Computed values

| crystal | space group | case | functional | result |
|---|---|---|---|---|
| Ca<sub>3</sub>Pt<sub>4</sub>Ga<sub>4</sub> | I-42m | - | DFT-LDA | density of states within about 0.4 eV of the Fermi level 0.339 states/eV per atom |
| CoPt<sub>2</sub>Al<sub>4</sub> | R-3m | neutral aluminum self-interstitial, 28-atom cell, from the pure elements | DFT (r2SCAN) | formation energy 1.41 eV |
| MgZn<sub>2</sub>S<sub>2</sub>Se (100) surface | Imm2 | 7.8 Å film | DFT (r2SCAN) | ionization energy 6.25 eV |
| PtNi<sub>3</sub>Al<sub>4</sub> (100) surface | I4/mmm | 10.3 Å film | hybrid DFT (HSE06) | work function 4.89 eV |
| Ca4PdIn | C2/c | (001) surface, 11.2 Å film | r2SCAN+rVV10 | work function 2.97 eV |
| karelianite (vanadium trioxide) | - | vanadium-site tungsten, 1 in 16 | DFT-LDA | density of states within about 0.4 eV of the Fermi level 0.749 states/eV per atom; spin polarisation near the Fermi level 41.41 %; net spin moment of the cell 18.4 μB; largest spin moment on one atom 1.492 μB |
| Mg<sub>2</sub>HgS<sub>3</sub> | Fdd2 | mercury-site cadmium, 25% Cd | hybrid DFT (HSE06) | lattice constant a 8.113 Å; lattice constant b 24.34 Å; lattice constant c 11.50 Å; mean distance from the doped site to its 4 nearest neighbours 2.545 Å; change in volume per atom -0.124 % |
| Cs<sub>2</sub>GeCl<sub>5</sub>Br (100) surface | I4mm | 3.7 Å film | DFT (PBEsol) | theoretical band gap 2.31 eV |
| Ba3Lu4O9 | R32 | - | DFT (r2SCAN) | hole mass (harmonic mean over directions) 1.032 m_e |
| molybdenum dioxydichloride | Pmc2<sub>1</sub> | - | LAK | theoretical band gap 2.53 eV |
| D019 Ti3Sn | P63/mmc | (10-11) surface, 10.3 Å film | r2SCAN+SOC | work function 3.49 eV |
| Ca<sub>5</sub>Au<sub>4</sub>Ge (110) surface | P4/mmm | 10.0 Å film | hybrid DFT (HSE06) | theoretical band gap 0.00 eV |
| Mg<sub>2</sub>InY<sub>3</sub>Zn<sub>3</sub> | Amm2 | - | DFT (r2SCAN) | volume 22.3 Å³/atom |
| Ca<sub>6</sub>SeTe<sub>5</sub> | C2/m | - | DFT (PBEsol) | shear modulus (Hill average) 26.67 GPa; Young's modulus (Hill average) 66.04 GPa; Poisson's ratio (Hill average) 0.238; longitudinal speed of sound in a polycrystal 4.201 km/s; transverse speed of sound in a polycrystal 2.463 km/s |
| Li2RaSiS4 | I-42m | (100) surface, 16.5 Å film | DFT (r2SCAN) | surface energy 0.49 J/m2 |
| ferrous tantalate | C2/m | - | hybrid DFT (HSE06) | formation energy -2.62 eV/atom |